Calculated properties

Formula	Case	Method	Remark	Vertical level above valence band of Si (charge +1 to 0) [eV]	Relaxation energy after the vertical transition (charge +1 to 0) [eV]	Vertical level above valence band of Si (charge 0 to +1) [eV]	Relaxation energy after the vertical transition (charge 0 to +1) [eV]	Mass-weighted displacement ΔQ between the charge states (+1/0) [amu^½ Å]
near-interface V_Si in the HfO$_{2}$/SiO$_{2}$/Si(001) gate stack	on the Si side, 4.4 Å from interface 1 (SiO$_{2}$ on the top (001) face of Si), site with 4 Si nearest neighbors	HSE06 hybrid DFT	one site in one model; a metastable level; a nearby site is lower; a lower state of another sort isn't counted; a broken-symmetry spin state; this method missed its lab check	0.28	0.18	-0.04	0.14	2.0
H_i near the SiO$_{2}$/Si(001) interface in model 2	depth 1.3 Å in Si (interface 1), bonded to 2 Si in charge state +1 and to 1 Si in charge state -1	HSE06 hybrid DFT	one site in one model; this method missed its lab check; includes rebonding	0.97	0.42	-0.07	0.63	2.9